DFT results

BEEF-vdW on rescaled rev-vdW-DF2 geometries gives subsurface B migration toward the Si-terminated (112) surface of tetragonal-phase MoSi2 (1.2 B atoms/nm², from the most stable subsurface site within 2.15 Å of the surface to the most stable surface site) (remark: not checked against measurements) an overall barrier (without zero-point energy) of 0.93 eV. BEEF-vdW on rescaled rev-vdW-DF2 geometries gives B migration toward the interior of NiSi at its Ni/Si-terminated (111) facet (axes b < a < c, 1.3 B atoms/nm², from its most stable site on the surface to that up to 2.15 Å deep) (remark: not checked against measurements) an overall barrier (without zero-point energy) of 0.88 eV. rev-vdW-DF2 predicts that inward hopping of F at the Cu (111) facet (F coverage 2.0 atoms/nm², from the most stable surface site to the most stable subsurface site up to 2.15 Å deep) (remark: not checked against measurements) has an overall barrier (without zero-point energy) of 2.66 eV, a zero-point correction to the barrier of 0 eV and a rate prefactor (300 °C) of 2.1e+12 s⁻¹. RPBE on rescaled rev-vdW-DF2 geometries gives O diffusion into the Si-terminated C54-TiSi2(111) surface (axes a < b < c, the most weakly bound atom of an adsorbed layer of 4.4 O atoms/nm² (3 per cell), with the others left on the surface, from its most stable site on the surface to that up to 2.15 Å deep) (remark: not checked against measurements; the clean surface is partly reconstructed) an overall barrier (without zero-point energy) of 1.47 eV.